| Compound | System | Theory | Remark | Result |
|---|---|---|---|---|
| amorphous-phase InGaZnO₄ | Ga atom (bonded to 4 O at 1.83 to 1.85 Å), pristine structure from quench run 6 | DFT (r2SCAN) | such values missed their lab check; a learned potential made the glass | ⁷¹Ga quadrupole coupling C_Q (eQV_zz/h) 12.6 MHz; electric field gradient asymmetry parameter 0.66 |
| amorphous InGaZnO_x (In/Ga/Zn molar ratio 1/3/2) | Ga atom (bonded to 4 O; 3.69 Å from the defect) at interstitial H (charge +1; as a hydroxyl; nearest metals Zn at 2.2 Å, Zn at 2.4 Å, Ga at 2.4 Å, Zn at 2.5 Å and Zn at 2.5 Å) | LAK on r2SCAN geometries | such values missed their lab check; a learned potential made the glass | ⁷¹Ga quadrupole coupling C_Q (eQV_zz/h) 16.0 MHz |
| amorphous InGaZnO_x (In/Ga/Zn molar ratio 2/2/1) | Ga atom (bonded to 5 O at 1.85 to 2.12 Å), pristine structure from quench run 4 | r2SCAN with semicore states | such values missed their lab check; a learned potential made the glass | ⁷¹Ga quadrupole coupling C_Q (eQV_zz/h) -15.0 MHz |
| amorphous InGaZnO_x (In/Ga/Zn molar ratio 2/1/2) | Ga atom (bonded to 4 O; 3.51 Å from the defect) at an O vacancy holding one H (charge -1; as H on metal; the missing O was bonded to 1 In, 1 Ga and 1 Zn; nearest metals Ga at 1.8 Å, Zn at 2.0 Å, In at 2.5 Å, Zn at 3.0 Å and Zn at 3.3 Å) | HSE06 on r2SCAN geometries | such values missed their lab check; a learned potential made the glass; it may ionize in a larger cell; metals trap two of the electrons, and in HSE06 such forms are almost never as stable as charge +1; includes a lasting rearrangement of the glass | ⁷¹Ga quadrupole coupling C_Q (eQV_zz/h) -8.0 MHz |
| amorphous In-Ga oxide (In:Ga = 2:1) | Ga atom (bonded to 4 O; 3.43 Å from the defect) at an O vacancy holding one H (charge +1; as H on metal; the missing O was bonded to 2 In and 1 Ga; nearest metals Ga at 1.9 Å, In at 2.0 Å, In at 2.1 Å, Ga at 3.4 Å and In at 3.6 Å) | LAK on r2SCAN geometries | such values missed their lab check; a learned potential made the glass | ⁷¹Ga quadrupole coupling C_Q (eQV_zz/h) -11.5 MHz |
| amorphous InGaZnO_x (In/Ga/Zn molar ratio 1/2/1) | Ga atom (bonded to 4 O; 3.93 Å from the defect) at interstitial H (charge -1; as H on metal; nearest metals Zn at 1.7 Å, In at 2.0 Å, In at 2.6 Å, Zn at 3.0 Å and Ga at 3.1 Å) | HSE06 on r2SCAN geometries | such values missed their lab check; a learned potential made the glass; usually not the lowest form at this charge | ⁷¹Ga quadrupole coupling C_Q (eQV_zz/h) 21.2 MHz |
| amorphous-phase Ga₂O₃ | Ga atom (bonded to 4 O at 1.82 to 1.87 Å) (the 3rd highest in coupling of 3 such), pristine structure from quench run 2 | LAK on r2SCAN geometries | such values missed their lab check; a learned potential made the glass | ⁷¹Ga quadrupole coupling C_Q (eQV_zz/h) -16.1 MHz |
| amorphous In-Ga-Zn oxide (In:Ga:Zn = 2:1:1) | Ga atom (bonded to 4 O; to 5 O without the defect; 2.36 Å from the defect) at an O vacancy holding one H (charge +1; as H on metal; the missing O was bonded to 2 Ga and 1 Zn; nearest metals Ga at 1.9 Å, Zn at 1.9 Å, Ga at 2.4 Å, Ga at 2.4 Å and Ga at 3.4 Å) | DFT (r2SCAN) | such values missed their lab check; a learned potential made the glass | ⁷¹Ga quadrupole coupling C_Q (eQV_zz/h) 23.6 MHz; electric field gradient asymmetry parameter 0.37 |
| amorphous InGaZnO_x (In/Ga/Zn molar ratio 4/2/3) | Ga atom (bonded to 4 O at 1.81 to 1.90 Å), pristine structure from quench run 6 | HSE06 on r2SCAN geometries | such values missed their lab check; a learned potential made the glass; the sign means little, as η is near 1 | ⁷¹Ga quadrupole coupling C_Q (eQV_zz/h) -20.0 MHz |
| amorphous InGaZnO_x (In/Ga/Zn molar ratio 1/1/4) | Ga atom (bonded to 4 O at 1.79 to 1.91 Å), pristine structure from quench run 4 | LAK on r2SCAN geometries | such values missed their lab check; a learned potential made the glass | ⁷¹Ga quadrupole coupling C_Q (eQV_zz/h) 18.8 MHz |
| amorphous GaZnO_x (Ga/Zn = 1/1) | Ga atom (bonded to 4 O; 3.78 Å from the defect) at an O vacancy holding one H (charge -1; as H on metal; the missing O was bonded to 2 Ga and 2 Zn; nearest metals Ga at 1.5 Å, Ga at 1.6 Å, Zn at 1.9 Å, Zn at 2.4 Å and Zn at 2.9 Å) | HSE06 on r2SCAN geometries | such values missed their lab check; a learned potential made the glass; metals trap two of the electrons, and in HSE06 such forms are almost never as stable as charge +1 | ⁷¹Ga quadrupole coupling C_Q (eQV_zz/h) -15.9 MHz |
| amorphous GaZnO_x (Ga/Zn = 5/1) | Ga atom (bonded to 4 O; 2.27 Å from the defect) at an O vacancy (charge +2; the missing O was bonded to 3 Ga; nearest metals Ga at 2.3 Å, Ga at 2.3 Å, Ga at 2.6 Å, Ga at 2.8 Å and Ga at 3.5 Å) | HSE06 on r2SCAN geometries | such values missed their lab check; a learned potential made the glass | ⁷¹Ga quadrupole coupling C_Q (eQV_zz/h) 41.4 MHz |
| amorphous InGaZnO_x (In/Ga/Zn molar ratio 1/1/2) | Ga atom (bonded to 5 O; 3.69 Å from the defect) at interstitial H (charge -1; as a hydroxyl; nearest metals Zn at 2.4 Å, Zn at 2.5 Å, Zn at 2.6 Å, In at 2.8 Å and Zn at 3.1 Å) | LAK on r2SCAN geometries | such values missed their lab check; a learned potential made the glass; it may ionize in a larger cell; metals trap two of the electrons, and in HSE06 such forms are almost never as stable as charge +1 | ⁷¹Ga quadrupole coupling C_Q (eQV_zz/h) -11.3 MHz |
| amorphous InGaZnO_x (In/Ga/Zn molar ratio 3/1/2) | Ga atom (neighbours O at 1.84, 1.85 and 1.87 Å; H at 1.59 Å; nearest metal Ga at 3.08 Å; 1.59 Å from the defect) at an O vacancy holding two H (charge 0; as two H on metals; the missing O was bonded to 2 In and 1 Ga; nearest metals Ga at 1.8 Å, In at 2.1 Å, In at 2.4 Å, Ga at 3.4 Å and Zn at 3.5 Å) | DFT (r2SCAN) | such values missed their lab check; a learned potential made the glass; the sign means little, as η is near 1 | ⁷¹Ga quadrupole coupling C_Q (eQV_zz/h) -12.0 MHz; electric field gradient asymmetry parameter 0.88 |
| amorphous InGaZnO_x (In/Ga/Zn molar ratio 1/4/1) | Ga atom (bonded to 6 O; to 5 O without the defect; 3.97 Å from the defect) at an O vacancy (charge +2; the missing O was bonded to 1 In and 2 Ga; nearest metals Ga at 2.4 Å, In at 2.5 Å, Ga at 2.9 Å, Ga at 2.9 Å and Ga at 3.3 Å) | HSE06 on r2SCAN geometries | such values missed their lab check; a learned potential made the glass; the sign means little, as η is near 1 | ⁷¹Ga quadrupole coupling C_Q (eQV_zz/h) 11.6 MHz |
| amorphous GaZnO_x (Ga/Zn = 2/1) | Ga atom (bonded to 5 O; to 4 O without the defect; 3.74 Å from the defect) at interstitial H (charge -1; as H on metal; nearest metals Ga at 1.7 Å, Ga at 1.8 Å, Ga at 3.2 Å, Ga at 3.3 Å and Ga at 3.6 Å) | HSE06 on r2SCAN geometries | such values missed their lab check; a learned potential made the glass; usually not the lowest form at this charge; includes a lasting rearrangement of the glass | ⁷¹Ga quadrupole coupling C_Q (eQV_zz/h) 12.6 MHz |